Simulation summary

| Compound | Case | Theory | Remark | Result |
|---|---|---|---|---|
| glassy GeS₂ | reaction Ge-S + H2O → Ge-OH + H-S of one molecule with one Ge-S bond, minimum over the sampled bonds of this type | r2SCAN+rVV10 | this method missed its lab check on reaction energies; a learned potential made the glass; the attacked bond doesn't fully break | ΔrE relative to the infinitely separated molecule and glass, negative if exoergic -0.82 eV |
| the reaction CH3CHCH2* → CH3CHCH* + H* on Al/Co-terminated CoAl(110) | - | rev-vdW-DF2 | not checked against measurements | reaction energy with each species adsorbed separately -0.23 eV |
| elementary step CH₃CO* + * → CH₃* + CO* on Rh(211) | - | r2SCAN+rVV10//rev-vdW-DF2 | not checked against measurements; the slab's lower magnetic state isn't used | reaction energy with each species adsorbed separately -0.70 eV |
| CHNH₂* → CNH₂* + H* on the Si-terminated TaSi₂(101̄2) surface | - | rev-vdW-DF2 | not checked against measurements; the surface itself rearranges | reaction energy with each species adsorbed separately -0.02 eV |
| (001)-(2×1) surface of Si, clean away from the reaction site | reaction PH2* → PH* + H* (decomposition of an adsorbed fragment; the group's H moves to a surface Si atom that is two bonds from its site, and its P atom bonds to a surface Si atom that is two bonds from its site) at the two atoms of one dimer (Si-PH2 and Si-H), lateral cell area of 2.36 nm² | HSE06-D3(BJ)//r2SCAN+rVV10 | not checked against measurements; a bare dimer is flat rather than buckled in some state; its electronic state is in doubt | reaction energy, E(products) − E(reactants) -0.23 eV |
| glassy Y₂Si₂O₇ | reaction Y-O + H2O → Y-OH + H-O of one molecule with one Y-O bond, attack at the Y of one YO7 unit, on a typical 2.37 Å bond whose leaving O is linked to 1 Si and 2 Y at 87° and 129° to it | rev-vdW-DF2 on r2SCAN+rVV10 geometries | the same calculation in r2SCAN+rVV10 missed its lab check on reaction energies; a learned potential made the glass; other bonds change too; the search is unsure in glasses with a metal; the attacked bond doesn't fully break | ΔrE relative to the infinitely separated molecule and glass, negative if exoergic 0.15 eV |
| bare C54-TiSi2(001) | reaction RuO4 → Ru* + O* + O* + O* + O* (in which further bonds part too), 1.57 nm² cell | optB88-vdW//r2SCAN+rVV10 | not checked against measurements; other bonds change too; the slab has a lower form | ΔE_rxn (separated reactants → adsorbed products, surface annealed) -11.94 eV |
| surface reaction CH₂OH(a) → CH₂(a) + OH(a) over Al-terminated TiAl(110) (γ phase) | - | RPBE//rev-vdW-DF2 | not checked against measurements | reaction energy with each species adsorbed separately -1.51 eV |
| reaction SiOCH(CH2N(CH3)2)(CH3)* → dmap* + Si* on Ni/Si-terminated NiSi(111) precovered with 7.8 O per nm² | 1.16 nm² cell, dmap: 1-dimethylamino-2-propoxide | RPBE//rev-vdW-DF2 | not checked against measurements; the surface itself rearranges; the layer rearranges into a lower form than its reference; the layer has a lower arrangement that the search missed; the search may have missed a lower arrangement of the layer | reaction energy with each species adsorbed separately -0.47 eV |
| elementary step Ru(CO)₄* + * → Ru(CO)₃* + CO* on Ru(0001) | - | rev-vdW-DF2 | this method puts whole depositions too far uphill | reaction energy with each species adsorbed separately -0.49 eV |
| pristine Co(0001) | reaction [C2H3O2]* + Ru(tmm)(CO)3 → [C2H3O2]Ru(tmm)(CO)2* + CO (Ru(tmm)(CO)3 = tricarbonyl(trimethylenemethane)ruthenium) at a full inhibitor layer of acetic acid (bound by AcOH → C2H3O2* + ½ H2; 6.8 per nm²), slab cell with a surface area of 1.47 nm² | r2SCAN+rVV10 | not checked against measurements | ΔE_rxn (separated reactants → adsorbed products) 1.05 eV |
| the reaction SiBr3N(CH3)2* → N(CH3)2* + SiBr3* on Si-terminated tetragonal WSi2(112) | - | r2SCAN+rVV10//rev-vdW-DF2 | not checked against measurements | reaction energy with each species adsorbed separately -1.08 eV |
| splitting of CHNH* into CH* and NH* on the CoSi₂(111) surface with silicon as the outermost layer | - | RPBE//rev-vdW-DF2 | not checked against measurements | reaction energy with each species adsorbed separately 0.97 eV |
| reaction Ni(cyclo[CCHCHCHCH])(CH2CHCH2)* → Ni(CH2CHCH2)* + cyclo[CCHCHCHCH]* on Ni-terminated δ-Ni2Si(100) (axes b < a < c) | - | RPBE//rev-vdW-DF2 | this method puts whole depositions too far uphill | reaction energy with each species adsorbed separately 0.30 eV |
| CH₂NH₂* → CH₂* + NH₂* on Co/Si-terminated CoSi(100) | - | rev-vdW-DF2 | not checked against measurements | reaction energy with each species adsorbed separately -0.32 eV |
| the reaction Mo(C6H6)* → Mo(cyclo[CCHCHCHCHCH])* + H* on Mo(111) | - | RPBE//rev-vdW-DF2 | this method puts whole depositions too far uphill | reaction energy with each species adsorbed separately 0.25 eV |
| AlN(0001), with NH2 on three in four of the top Al atoms and NH3 on the rest | reaction N-H* + HfCl4 → N-HfCl3* + HCl, 1.00 nm² cell | ωB97M-V//r2SCAN+rVV10 | not checked against measurements; the polar slab has an unscreened field | ΔE_rxn (separated reactants → adsorbed products) -1.43 eV; reaction energy from the separated reactants to the separated products -1.03 eV; E_des of the gaseous product 0.40 eV |
| HCN* → CH* + N* on the Si-terminated Mo₃Si(110) surface | - | optB88-vdW//rev-vdW-DF2 | not checked against measurements | reaction energy with each species adsorbed separately 0.05 eV |
| RhCl(PF₃)₂ + Al(CH₃)₂ → Al(CH₃)₂Cl + Rh(PF₃)₂ reaction with all species adsorbed on Al/Rh-terminated RhAl(110) | - | r2SCAN+rVV10//rev-vdW-DF2 | this method puts whole depositions too far uphill | reaction energy with each species adsorbed separately -0.90 eV |
| the reaction AlH* → Al* + H* on Al/Ir-terminated IrAl(110) | - | optB88-vdW//rev-vdW-DF2 | this method puts whole depositions too far uphill | reaction energy with each species adsorbed separately -0.04 eV |
| H-terminated Si₀.₇₅Ge₀.₂₅(001)-(2×1) apart from the reaction site, pseudomorphically strained to Si (−1.0%) | reaction Cl* + H* → HCl(g) (recombinative desorption) at neighbouring atoms of two dimers in one row (Ge-Cl and Ge-H), lateral cell area of 2.36 nm² | HSE06-D3(BJ)//r2SCAN+rVV10 | not checked against measurements; one random arrangement of the alloy | reaction energy including product desorption 2.45 eV |
| a-TiO₂ (4.1 OH/nm²) | reaction O-[C3H9Si]* + HfCl4 → O-HfCl3* + [C3H9Si]Cl at a full inhibitor layer of (dimethylamino)trimethylsilane (bound by SiMe3(NMe2) + H* → SiC3H9* + C2H7N; 3.4 per nm²), slab cell with a surface area of 1.46 nm² | optB88-vdW//r2SCAN+rVV10 | not checked against measurements; one patch of a glass that a learned potential made | reaction energy from the separated reactants to the separated products -0.48 eV |
| surface reaction PF₂O_ads → PFO_ads + F_ads on single-crystal Ir(111) | - | r2SCAN+rVV10//rev-vdW-DF2 | not checked against measurements | reaction energy with each species adsorbed separately 0.71 eV |
| amorphous Al2O3 with 7.2 OH per nm² | reaction O-[C4H11Si]* + MoCl5 → O-MoCl4* + [C4H11Si]Cl at a full inhibitor layer of butylsilane (bound by SiH3(nBu) + H* → SiC4H11* + H2; 2.7 per nm²), 1.11 nm² cell | r2SCAN+rVV10 | not checked against measurements; one patch of a glass that a learned potential made; the slab has a lower form | ΔE_rxn (separated reactants → adsorbed products) -0.94 eV |
| reaction Cu(CH3CH(CH2)CH3)* → Cu(CH3C(CH2)CH3)* + H* on Al-terminated θ-CuAl2(001) | - | r2SCAN+rVV10//rev-vdW-DF2 | this method puts whole depositions too far uphill | reaction energy with each species adsorbed separately 0.14 eV |
| TiN(100) (clean surface) | reaction [CH3O]* + HfCl4 → Cl* + [CH3O]HfCl3 at a full inhibitor layer of trimethoxy(propyl)silane (bound by Si(nPr)(OMe)3 → SiC5H13O2* + CH3O*; 1.7 per nm²), slab cell with a surface area of 1.78 nm² | rev-vdW-DF2//r2SCAN+rVV10 | not checked against measurements | reaction energy from the separated reactants to the separated products -0.49 eV |
| a-HfO₂ (6.7 OH/nm²) | reaction O-H* + Ru(tmm)(CO)3 → O-Ru(CO)3(tmm·H)* (Ru(tmm)(CO)3 = tricarbonyl(trimethylenemethane)ruthenium) at a full inhibitor layer of acetylacetone (enol) (bound by Hacac + OH* → C5H7O2* + H2O; 3.3 per nm²), slab cell with a surface area of 1.19 nm² | optB88-vdW//r2SCAN+rVV10 | not checked against measurements; a surface atom is drawn up, over an unknown barrier; one patch of a glass that a learned potential made | ΔE_rxn (separated reactants → adsorbed products) 1.50 eV |
| reaction between adsorbed Al(CH₃CH(CH₂)CH₃)3Cl and adsorbed RuCl₃ that yields adsorbed Al(CH₃CH(CH₂)CH₃)2Cl and adsorbed Ru(CH₃CH(CH₂)CH₃)Cl₃ on the Al-terminated (100) surface of RuAl | - | RPBE//rev-vdW-DF2 | this method puts whole depositions too far uphill; a bond is so stretched that an adsorbate may be little more than its pieces | reaction energy with each species adsorbed separately -0.29 eV |
| CH₃N(C)CH₂CH(CH₃)O* + O* -> CH₃N(C)CH₂CH(CH₂)O* + OH* on Ni (111) | - | optB88-vdW//rev-vdW-DF2 | not checked against measurements | reaction energy with each species adsorbed separately 0.84 eV |
| a-Ta₂O₅ (4.7 OH/nm²) | reaction [C6H6N]* + MoCl5 → Cl* + [C6H6N]MoCl4 at a full inhibitor layer of aniline (bound by aniline + OH* → C6H6N* + H2O; 3.9 per nm²), less one molecule per cell,, slab cell with a surface area of 1.27 nm² | rev-vdW-DF2//r2SCAN+rVV10 | not checked against measurements; in the adsorbed product the ligand only bridges to the surface; one patch of a glass that a learned potential made; the slab has a lower form | ΔE_rxn (separated reactants → adsorbed products) -0.29 eV |
| *TiI₄ + *AlCl₃ → *AlCl₃I + *TiI₃ on Al-terminated Al₃Ti(110) | - | rev-vdW-DF2 | this method puts whole depositions too far uphill | reaction energy with each species adsorbed separately 0.76 eV |
| the reaction Al(CH3)2I* → Al(CH3)I* + CH3* on Cu(111) | - | optB88-vdW//rev-vdW-DF2 | this method puts whole depositions too far uphill; a bond is so stretched that an adsorbate may be little more than its pieces | reaction energy with each species adsorbed separately 0.52 eV |